[HSE] Cs2CrF6 (cesium chromium fluoride), film, in (110) orientation,, thickness ~13 Å, H replacing the outermost F atoms: electron affinity = 6.04 eV
[GGA-PBEsol] Ba2AuO2Br (R-3m, rhombohedral), (11-20)-oriented surface, 4.3 Å thick film: electron affinity = 1.23 eV
[GGA-PBEsol] LaTl5S4 (C2/m), (110) surface, 8.1 Å film: electron affinity = 3.62 eV
[r²SCAN] BaBi2O6 (barium bismuth oxide) (P-31m, trigonal), (10-11)-oriented surface, 7.4 Å thick film: electron affinity = 5.03 eV
[vdW-DF3-opt2] bismuth(III) sulfide (Bi2S3) (R-3c, rhombohedral), (0001)-oriented surface, 9.3 Å thick film: electron affinity = 3.87 eV
[GGA-PBEsol] Pb2SeTe (C2/m, monoclinic), (010)-oriented surface, 11.1 Å thick film: electron affinity = 4.33 eV
[r²SCAN] K2NaGaAs2 (potassium sodium gallium arsenide), film, in (010) orientation,, thickness ~7 Å, Rb replacing the outermost K atoms: electron affinity = 0.98 eV
[r²SCAN] MgCd3SeTe3 (P3m1), (11-20) surface, 9.0 Å film: electron affinity = 3.71 eV
[GGA-PBEsol] CsPbCl2Br (P4/mbm, tetragonal), (101)-oriented surface, 9.4 Å thick film: electron affinity = 2.85 eV
[TASK] Al3B2As5 (I-4m2, tetragonal), (100)-oriented surface, 7.4 Å thick film: electron affinity = 4.10 eV
[HSE] Pd2SeS3 (Pc, monoclinic), freestanding sheet, layer count 1: electron affinity = 4.27 eV
[r²SCAN] InGaSSe (Pmn21), (100) surface, 11.7 Å film: electron affinity = 4.01 eV